{"compound": "Gd1 La1 O3", "space_group": "P63/mmc", "method": "HSE06 hybrid DFT", "computed energy band gap [eV]": 3.94}
{"compound": "Co2 Ni1 Ru1", "space_group": "Cm", "method": "DFT (PBEsol)", "average volume per atom [Å³/atom]": 11.1}
{"compound": "Hg1 S1 Sn1", "space_group": "P3m1", "method": "HSEsol", "computed direct band gap [eV]": 1.089}
{"compound": "KCoF3", "space_group": "P4/mmm", "system": "+1.5% uniaxial strain along [001]", "method": "r2SCAN meta-GGA", "remark": "doubtful", "N(E) within ~0.4 eV of E_F [states/eV per atom]": 0.689, "energy relative to the unstrained structure [meV atom⁻¹]": 0.758}
{"compound": "Ba2 Cu1 Pd3 Zn4", "space_group": "C222", "method": "DFT (PBEsol)", "N(E) within ~0.2 eV of E_F [states/eV per atom]": 0.462}
{"compound": "Na3 S1 Se3 V1", "space_group": "R3m", "method": "r2SCAN meta-GGA", "computed energy band gap [eV]": 1.89}
{"compound": "Na1 S2 Ti1", "space_group": "P-3m1", "system": "pressure: 10 GPa", "method": "revTPSS", "N(E) within ~0.2 eV of E_F [states/eV per atom]": 0.469, "average band velocity magnitude at E_F [10⁵ m/s]": 3.951}
{"compound": "Ir2 Mg1 Si2", "space_group": "Pmmn", "method": "HSE06 hybrid DFT", "N(E) within ~0.2 eV of E_F [states/eV per atom]": 0.237}